Calculations on an In atom (neighbours O at 2.05, 2.07, 2.18, 2.19 and 2.32 Å; nearest metal Ga at 3.22 Å; 7.83 Å from the defect) at an O vacancy (charge +1; the missing O was bonded to 1 Ga and 2 Zn; nearest metals Ga at 1.8 Å, Zn at 1.9 Å, Zn at 2.2 Å, Zn at 3.2 Å and Zn at 3.5 Å) in low-density amorphous structure of InGaZnO₄ at 5.53 grams per cubic centimetre with HSE06 on r²SCAN geometries (remark: a learned potential made the glass; this form is never the stable one in HSE06) yield an atomic s spin population ρs in the PAW sphere of 0.006 electrons, a p-projected spin density integrated over the atomic PAW sphere of 0.002 electrons and a d spin density integrated over the atom's PAW sphere of 0.000 electrons.